Relaxed structures from a DFT study of NH adsorbed on Al/Ni-terminated NiAl(110) precovered with 7.5 Al(CH3) per nm²

They can include metastable forms and reference structures, such as a clean host or a free molecule. Learned potentials proposed many of the starting structures, and made any amorphous part.

A slab (Al39C7H22NNi32), relaxed in rev-vdW-DF2 with the first 32 atoms held:
101
Lattice="9.9787 0 0 -3.3262 9.408 0 0 0 25" pbc="T T F"
Ni 0 0 6
Al 2.495 0 6
Ni 4.989 0 6
Al 7.484 0 6
Al -0.832 2.352 6
Ni 1.663 2.352 6
Al 4.158 2.352 6
Ni 6.652 2.352 6
Ni -1.663 4.704 6
Al 0.832 4.704 6
Ni 3.326 4.704 6
Al 5.821 4.704 6
Al -2.495 7.056 6
Ni 0 7.056 6
Al 2.495 7.056 6
Ni 4.989 7.056 6
Al 0.832 1.176 8.037
Ni 3.326 1.176 8.037
Al 5.821 1.176 8.037
Ni 8.316 1.176 8.037
Ni 0 3.528 8.037
Al 2.495 3.528 8.037
Ni 4.989 3.528 8.037
Al 7.484 3.528 8.037
Al -0.832 5.88 8.037
Ni 1.663 5.88 8.037
Al 4.158 5.88 8.037
Ni 6.653 5.88 8.037
Ni -1.663 8.232 8.037
Al 0.832 8.232 8.037
Ni 3.326 8.232 8.037
Al 5.821 8.232 8.037
Ni -0.004 0.023 10.044
Ni 1.641 2.348 10.044
Al 4.122 2.298 10.024
Al 5.819 4.705 10.019
Al -2.456 7.108 10.024
Ni 0.038 7.073 10.043
Ni 1.66 9.367 10.043
Al 7.482 0.002 10.091
Ni 6.648 2.373 10.119
Al 9.124 2.368 10.084
Al 0.829 4.705 10.091
Ni 3.329 4.691 10.113
Ni 8.295 4.701 10.119
Al 2.524 7.035 10.092
Ni 5.003 7.057 10.113
Al -0.829 9.407 10.067
Al 5.786 1.1 12.039
Al 0.792 1.204 12.041
Ni 4.813 3.316 12.018
Al -0.772 5.938 12.039
Ni 6.793 6.117 12.018
Al 2.392 3.491 12.12
Al 4.335 5.754 12.136
Al 0.906 8.179 12.112
Al 5.822 8.341 12.12
Ni 3.278 1.12 12.204
Ni 8.23 1.29 12.217
Ni -0.136 3.571 12.217
Al 7.338 3.631 12.205
Ni 1.8 5.837 12.229
Ni 3.413 8.117 12.229
Ni -1.626 8.296 12.205
N 5.851 4.683 13.057
Al 4.172 2.304 14.017
Al -2.447 7.059 14.017
Al 7.282 0.125 14.059
Al -0.688 2.25 14.083
H 5.822 4.704 14.082
Al 0.646 4.853 14.06
Al 2.742 6.881 14.108
Al -0.816 9.397 14.123
C 4.382 2.956 15.87
H 5.035 3.841 15.944
H 6.366 5.738 15.944
C 6.987 6.644 15.87
C 6.933 0.386 16.001
C -0.165 1.881 15.965
C 0.283 5.094 16.001
C 3.149 6.593 16.026
C -0.58 9.231 16.095
H -0.175 0.798 16.165
H 0.851 2.252 16.166
H 5.928 0.024 16.267
H 6.991 1.452 16.264
H 3.397 3.245 16.272
H -0.703 4.684 16.263
H 3.128 5.52 16.261
H 0.288 6.162 16.267
H 4.153 6.971 16.262
H 6.391 7.48 16.273
H 0.312 8.608 16.286
H 4.796 2.183 16.531
H -2.125 6.507 16.531
H 2.908 0.791 16.587
H 1.03 4.596 16.637
H -1.434 8.746 16.587
H 4.327 9.257 16.637
H 9.139 2.355 16.694
H 2.44 7.093 16.701

A slab (Al39C7H22NNi32), relaxed in rev-vdW-DF2 with the first 32 atoms held:
101
Lattice="9.9787 0 0 -3.3262 9.408 0 0 0 25" pbc="T T F"
Ni 0 0 6
Al 2.495 0 6
Ni 4.989 0 6
Al 7.484 0 6
Al -0.832 2.352 6
Ni 1.663 2.352 6
Al 4.158 2.352 6
Ni 6.652 2.352 6
Ni -1.663 4.704 6
Al 0.832 4.704 6
Ni 3.326 4.704 6
Al 5.821 4.704 6
Al -2.495 7.056 6
Ni 0 7.056 6
Al 2.495 7.056 6
Ni 4.989 7.056 6
Al 0.832 1.176 8.037
Ni 3.326 1.176 8.037
Al 5.821 1.176 8.037
Ni 8.316 1.176 8.037
Ni 0 3.528 8.037
Al 2.495 3.528 8.037
Ni 4.989 3.528 8.037
Al 7.484 3.528 8.037
Al -0.832 5.88 8.037
Ni 1.663 5.88 8.037
Al 4.158 5.88 8.037
Ni 6.653 5.88 8.037
Ni -1.663 8.232 8.037
Al 0.832 8.232 8.037
Ni 3.326 8.232 8.037
Al 5.821 8.232 8.037
Al 5.813 4.708 10.019
Ni 0.006 0.013 10.057
Al 2.493 0.001 10.074
Ni 4.996 0.001 10.069
Al 7.489 0.001 10.081
Ni 1.653 2.343 10.058
Al 4.143 2.341 10.065
Ni 6.634 2.339 10.068
Al 9.141 2.357 10.073
Ni -1.658 4.725 10.067
Al 0.832 4.699 10.081
Ni 3.332 4.731 10.105
Ni 0.003 7.05 10.068
Ni 4.966 7.04 10.104
Al -2.488 7.073 10.063
Al 2.488 7.061 10.075
Al 2.488 3.498 12.032
Al 7.47 3.538 12.039
Al 0.817 8.242 12.035
Al 5.849 8.247 12.03
Al 5.834 1.15 12.135
Al 0.799 1.198 12.096
Ni 5.039 3.464 12.063
Al -0.801 5.875 12.13
Ni 6.728 5.853 12.056
Ni 3.32 1.159 12.206
Ni 8.291 1.214 12.198
Ni -0.045 3.538 12.199
Ni 1.667 5.874 12.192
Al 4.098 5.922 12.186
Ni -1.65 8.242 12.206
Ni 3.336 8.233 12.193
N 5.36 5.032 13.218
Al 4.155 2.451 13.992
Al 7.396 7.013 13.989
Al 2.462 0.019 14.085
Al 8.979 2.472 14.074
Al 1.078 4.533 14.056
Al 2.256 7.227 14.057
Al 4.409 9.232 14.056
H 5.475 4.952 14.229
C 4.64 2.755 15.883
C 7.282 6.415 15.869
C 2.196 0.212 16.044
C 8.525 2.79 15.976
H 5.254 3.659 16.024
C 1.404 4.343 16.007
H 6.745 5.459 15.969
C 1.782 7.576 15.954
C 4.721 8.986 16.003
H 1.386 0.942 16.216
H 5.236 1.9 16.245
H 7.501 2.446 16.181
H 8.573 3.864 16.206
H 0.76 7.228 16.168
H 1.825 8.655 16.17
H 1.379 3.286 16.308
H 2.391 4.749 16.273
H -1.677 6.252 16.258
H 4.629 7.925 16.277
H 5.731 9.323 16.279
H 3.761 2.844 16.535
H 6.792 7.147 16.525
H -1.423 8.679 16.53
H 7.331 0.143 16.617
H 3.093 0.588 16.556
H 0.653 4.876 16.609
H -0.783 2.27 16.676
H 2.457 7.072 16.661

A slab (Al39C7H22NNi32), relaxed in rev-vdW-DF2 with the first 32 atoms held:
101
Lattice="9.9787 0 0 -3.3262 9.408 0 0 0 25" pbc="T T F"
Ni 0 0 6
Al 2.495 0 6
Ni 4.989 0 6
Al 7.484 0 6
Al -0.832 2.352 6
Ni 1.663 2.352 6
Al 4.158 2.352 6
Ni 6.652 2.352 6
Ni -1.663 4.704 6
Al 0.832 4.704 6
Ni 3.326 4.704 6
Al 5.821 4.704 6
Al -2.495 7.056 6
Ni 0 7.056 6
Al 2.495 7.056 6
Ni 4.989 7.056 6
Al 0.832 1.176 8.037
Ni 3.326 1.176 8.037
Al 5.821 1.176 8.037
Ni 8.316 1.176 8.037
Ni 0 3.528 8.037
Al 2.495 3.528 8.037
Ni 4.989 3.528 8.037
Al 7.484 3.528 8.037
Al -0.832 5.88 8.037
Ni 1.663 5.88 8.037
Al 4.158 5.88 8.037
Ni 6.653 5.88 8.037
Ni -1.663 8.232 8.037
Al 0.832 8.232 8.037
Ni 3.326 8.232 8.037
Al 5.821 8.232 8.037
Ni -0.004 0.024 10.043
Ni 1.641 2.348 10.044
Al 4.122 2.298 10.024
Al 5.818 4.705 10.019
Al -2.457 7.109 10.023
Ni 0.037 7.073 10.041
Ni 1.66 9.367 10.043
Al 7.481 0.003 10.091
Ni 6.648 2.373 10.119
Al 9.124 2.369 10.084
Al 0.828 4.706 10.091
Ni 3.329 4.691 10.114
Ni 8.294 4.702 10.118
Al 2.523 7.035 10.092
Ni 5.001 7.057 10.112
Al -0.83 9.407 10.066
Al 5.786 1.099 12.04
Al 0.791 1.204 12.041
Ni 4.812 3.315 12.021
Al -0.775 5.94 12.039
Ni 6.791 6.117 12.016
Al 2.392 3.49 12.121
Al 4.334 5.754 12.138
Al 0.906 8.179 12.11
Al 5.82 8.342 12.116
Ni 3.276 1.119 12.205
Ni 8.232 1.293 12.216
Ni -0.135 3.574 12.217
Al 7.338 3.632 12.205
Ni 1.799 5.837 12.23
Ni 3.412 8.117 12.23
Ni -1.628 8.295 12.204
N 5.849 4.683 13.057
Al 4.172 2.3 14.018
Al -2.463 7.067 14.016
Al 7.288 0.125 14.059
Al -0.686 2.253 14.083
H 5.822 4.704 14.082
Al 0.643 4.857 14.06
Al 2.738 6.885 14.108
Al -0.811 9.388 14.123
C 4.388 2.936 15.875
H 6.247 5.806 15.915
C 6.945 6.657 15.862
C 6.956 0.394 16.002
C -0.149 1.893 15.963
H 5.093 3.777 15.965
C 0.268 5.113 15.998
C 3.134 6.604 16.03
C -0.56 9.225 16.093
H -0.125 0.811 16.159
H 0.855 2.296 16.162
H 0.245 6.185 16.247
H 5.965 0.009 16.286
H 6.988 1.464 16.253
H 3.415 3.282 16.261
H -0.709 4.681 16.261
H 3.149 5.529 16.258
H 4.119 7.018 16.284
H 6.422 7.53 16.287
H 0.414 8.74 16.279
H 4.742 2.136 16.54
H -2.182 6.429 16.519
H 2.78 0.793 16.597
H 1.023 4.642 16.643
H -1.334 8.612 16.576
H 4.372 9.291 16.632
H 9.143 2.345 16.694
H 2.396 7.072 16.698

A slab (Al39C7H22NNi32), relaxed in rev-vdW-DF2 with the first 32 atoms held:
101
Lattice="9.9787 0 0 -3.3262 9.408 0 0 0 25" pbc="T T F"
Ni 0 0 6
Al 2.495 0 6
Ni 4.989 0 6
Al 7.484 0 6
Al -0.832 2.352 6
Ni 1.663 2.352 6
Al 4.158 2.352 6
Ni 6.652 2.352 6
Ni -1.663 4.704 6
Al 0.832 4.704 6
Ni 3.326 4.704 6
Al 5.821 4.704 6
Al -2.495 7.056 6
Ni 0 7.056 6
Al 2.495 7.056 6
Ni 4.989 7.056 6
Al 0.832 1.176 8.037
Ni 3.326 1.176 8.037
Al 5.821 1.176 8.037
Ni 8.316 1.176 8.037
Ni 0 3.528 8.037
Al 2.495 3.528 8.037
Ni 4.989 3.528 8.037
Al 7.484 3.528 8.037
Al -0.832 5.88 8.037
Ni 1.663 5.88 8.037
Al 4.158 5.88 8.037
Ni 6.653 5.88 8.037
Ni -1.663 8.232 8.037
Al 0.832 8.232 8.037
Ni 3.326 8.232 8.037
Al 5.821 8.232 8.037
Ni -0.003 0.023 10.044
Ni 1.641 2.348 10.044
Al 4.122 2.298 10.024
Al 5.819 4.705 10.019
Al -2.456 7.108 10.023
Ni 0.038 7.073 10.042
Ni 1.66 9.366 10.043
Al 7.482 0.002 10.091
Ni 6.648 2.373 10.119
Al 9.125 2.369 10.084
Al 0.829 4.705 10.091
Ni 3.329 4.691 10.113
Ni 8.294 4.702 10.118
Al 2.524 7.035 10.092
Ni 5.002 7.057 10.113
Al -0.829 9.407 10.067
Al 5.787 1.099 12.039
Al 0.792 1.205 12.041
Ni 4.813 3.315 12.019
Al -0.773 5.939 12.039
Ni 6.793 6.117 12.017
Al 2.393 3.49 12.121
Al 4.335 5.754 12.136
Al 0.906 8.179 12.111
Al 5.821 8.341 12.118
Ni 3.278 1.119 12.204
Ni 8.231 1.291 12.217
Ni -0.136 3.572 12.217
Al 7.338 3.632 12.205
Ni 1.8 5.837 12.229
Ni 3.412 8.116 12.229
Ni -1.626 8.296 12.204
N 5.849 4.683 13.057
Al 4.177 2.299 14.018
Al -2.452 7.062 14.017
Al 7.286 0.124 14.059
Al -0.687 2.252 14.083
H 5.82 4.704 14.082
Al 0.645 4.855 14.06
Al 2.742 6.881 14.107
Al -0.816 9.395 14.123
C 4.398 2.939 15.873
H 6.319 5.763 15.932
C 6.971 6.649 15.867
C 6.948 0.38 16.003
C -0.16 1.891 15.966
H 5.083 3.798 15.955
C 0.278 5.107 15.999
C 3.149 6.59 16.025
C -0.576 9.233 16.094
H -0.154 0.809 16.167
H 0.85 2.277 16.166
H 5.95 0.008 16.278
H 6.996 1.447 16.266
H 3.422 3.261 16.271
H -0.704 4.688 16.263
H 3.144 5.515 16.253
H 0.271 6.177 16.256
H 4.146 6.982 16.267
H 6.402 7.5 16.277
H 0.353 8.668 16.285
H 4.78 2.148 16.533
H -2.147 6.477 16.527
H 2.848 0.8 16.591
H 1.028 4.621 16.64
H -1.398 8.693 16.583
H 4.353 9.259 16.632
H 9.138 2.357 16.694
H 2.43 7.074 16.701

A slab (Al39C7H22NNi32), relaxed in rev-vdW-DF2 with the first 32 atoms held:
101
Lattice="9.9787 0 0 -3.3262 9.408 0 0 0 25" pbc="T T F"
Ni 0 0 6
Al 2.495 0 6
Ni 4.989 0 6
Al 7.484 0 6
Al -0.832 2.352 6
Ni 1.663 2.352 6
Al 4.158 2.352 6
Ni 6.652 2.352 6
Ni -1.663 4.704 6
Al 0.832 4.704 6
Ni 3.326 4.704 6
Al 5.821 4.704 6
Al -2.495 7.056 6
Ni 0 7.056 6
Al 2.495 7.056 6
Ni 4.989 7.056 6
Al 0.832 1.176 8.037
Ni 3.326 1.176 8.037
Al 5.821 1.176 8.037
Ni 8.316 1.176 8.037
Ni 0 3.528 8.037
Al 2.495 3.528 8.037
Ni 4.989 3.528 8.037
Al 7.484 3.528 8.037
Al -0.832 5.88 8.037
Ni 1.663 5.88 8.037
Al 4.158 5.88 8.037
Ni 6.653 5.88 8.037
Ni -1.663 8.232 8.037
Al 0.832 8.232 8.037
Ni 3.326 8.232 8.037
Al 5.821 8.232 8.037
Al 9.157 2.309 10.037
Ni 1.665 2.357 10.021
Ni 3.361 4.719 10.033
Al 0.853 4.757 10.007
Al 2.471 7.049 10.036
Ni 4.977 7.036 10.039
Al 2.491 -0.001 10.105
Ni 5.003 0.017 10.096
Al 7.503 0.002 10.077
Al 4.169 2.337 10.055
Ni 6.645 2.312 10.111
Ni -1.654 4.715 10.05
Al 5.841 4.675 10.07
Al 7.47 7.037 10.124
Ni -0.012 7.059 10.06
Ni -3.306 9.365 10.178
Ni 0.076 3.605 11.908
Al 7.683 3.432 12.039
Al 2.467 3.603 11.965
Ni 3.28 8.189 11.989
Ni 8.456 1.083 12.115
Al 0.941 1.328 12.125
Ni 4.862 3.552 12.06
Al 4.164 5.845 12.102
Al -0.865 5.901 12.129
Al 5.705 8.082 12.127
Al 0.8 8.248 12.079
Ni 3.451 1.206 12.164
Ni 6.634 5.608 12.238
Ni 1.649 5.944 12.194
Ni -1.742 8.245 12.242
Al 5.897 1.15 12.319
N 7.096 2.212 13.461
Al 0.826 4.561 13.946
Al 3.699 2.634 14.029
Al 6.167 3.988 14.048
Al 2.561 7.197 13.988
Al 9.656 0.252 14.106
Al 7.273 6.939 14.07
Al -0.71 9.374 14.065
H 7.559 1.896 14.322
C 0.38 4.552 15.867
C 2.956 7.267 15.916
C -0.159 9.005 15.942
C 9.206 0.737 15.981
H 8.641 1.68 16.045
C 3.329 2.865 15.968
C 6.44 3.807 16.002
H -0.379 5.327 16.058
H 3.766 6.555 16.148
C 7.115 6.973 16.053
H -0.171 7.921 16.134
H 0.862 9.371 16.127
H 2.312 2.531 16.219
H -0.033 3.585 16.191
H 7.497 4.011 16.236
H 3.296 8.27 16.218
H 6.233 2.764 16.291
H 3.427 3.922 16.257
H 6.07 6.768 16.332
H 1.25 4.775 16.5
H 7.738 6.205 16.534
H 2.087 7.003 16.536
H -2.587 7.941 16.485
H 5.284 9.357 16.466
H 0.146 0.874 16.572
H 4.035 2.284 16.578
H 5.825 4.459 16.636
H 2.507 0.072 16.683

A slab (Al39C7H21Ni32), relaxed in rev-vdW-DF2 with the first 32 atoms held:
99
Lattice="9.9787 0 0 -3.3262 9.408 0 0 0 25" pbc="T T F"
Ni 0 0 6
Al 2.495 0 6
Ni 4.989 0 6
Al 7.484 0 6
Al -0.832 2.352 6
Ni 1.663 2.352 6
Al 4.158 2.352 6
Ni 6.652 2.352 6
Ni -1.663 4.704 6
Al 0.832 4.704 6
Ni 3.326 4.704 6
Al 5.821 4.704 6
Al -2.495 7.056 6
Ni 0 7.056 6
Al 2.495 7.056 6
Ni 4.989 7.056 6
Al 0.832 1.176 8.037
Ni 3.326 1.176 8.037
Al 5.821 1.176 8.037
Ni 8.316 1.176 8.037
Ni 0 3.528 8.037
Al 2.495 3.528 8.037
Ni 4.989 3.528 8.037
Al 7.484 3.528 8.037
Al -0.832 5.88 8.037
Ni 1.663 5.88 8.037
Al 4.158 5.88 8.037
Ni 6.653 5.88 8.037
Ni -1.663 8.232 8.037
Al 0.832 8.232 8.037
Ni 3.326 8.232 8.037
Al 5.821 8.232 8.037
Al 5.819 4.706 10.006
Al 7.482 0.004 10.086
Ni 9.976 0.001 10.07
Al 4.142 2.329 10.052
Ni 1.661 2.354 10.07
Ni 6.663 2.353 10.063
Al 9.144 2.354 10.088
Ni -1.66 4.694 10.064
Al 0.827 4.705 10.086
Ni 3.307 4.698 10.058
Al -2.478 7.079 10.052
Ni 0.015 7.067 10.071
Al 2.502 7.05 10.091
Ni 4.988 7.076 10.058
Al -0.829 9.406 10.095
Ni 1.658 9.39 10.07
Al 0.861 1.155 12.049
Al 5.809 1.19 12.044
Ni 4.998 3.543 11.964
Al -0.848 5.887 12.045
Ni 6.641 5.867 11.966
Al 2.473 3.542 12.108
Al 4.224 5.833 12.087
Al 0.841 8.226 12.113
Al 5.801 8.247 12.11
Ni 3.351 1.22 12.23
Ni 8.304 1.215 12.19
Ni -0.041 3.525 12.191
Al 7.431 3.565 12.184
Ni 1.693 5.874 12.2
Ni -1.695 8.195 12.23
Ni 3.342 8.206 12.2
Al 4.306 2.548 13.97
Al 7.353 6.851 13.971
Al 7.301 0.138 14.051
Al -0.615 2.198 14.063
Al 0.643 4.827 14.052
Al 2.662 6.938 14.071
Al -0.816 9.398 14.068
C 4.354 3.026 15.881
C 6.937 6.648 15.887
C 6.927 0.434 15.979
C -0.126 1.846 15.955
H 4.952 3.939 16.024
C 0.246 5.072 15.982
H 6.308 5.759 16.044
C 3.079 6.645 15.985
C -0.559 9.216 16.024
H 5.912 0.093 16.232
H -0.15 0.766 16.166
H 6.997 1.504 16.225
H 0.891 2.208 16.166
H -0.746 4.662 16.225
H 3.049 5.573 16.221
H 0.246 6.139 16.246
H 4.091 7.011 16.211
H 0.305 8.552 16.202
H 3.335 3.231 16.252
H 6.375 7.524 16.252
H 2.982 0.767 16.515
H 4.783 2.234 16.511
H -2.144 6.547 16.511
H -1.427 8.767 16.525
H 0.98 4.57 16.631
H 4.303 9.305 16.634
H -0.807 2.337 16.665
H 2.381 7.156 16.664
